Task: estimate the PBEsol result for a neutral Se monovacancy in tetragonal La2AsSe [I41/amd, tetragonal] (periodic cell with 32 atoms).
Answer: mean density of states in a window of roughly ±0.4 eV centred on EF 0.496 states/eV per atom

Q: What does SOGGA give for a neutral Lu monovacancy (site 1 of 3) in orthorhombic Lu5Sn3O [Fmmm, orthorhombic] (periodic cell with 36 atoms)?
A: The mean density of states in a window of roughly ±0.4 eV centred on EF is 0.486 states/eV per atom.